First-principles data

1. cubic Co2NbMg (space group Fm-3m, no. 225): HSE06 calculated band gap 0.00 eV